orthorhombic perovskite barium plutonate, (010) surface, BaO-terminated, with O beneath, from the bulk band edges
functional: HSE06 hybrid DFT
conduction band minimum below the vacuum level: 0.80 eV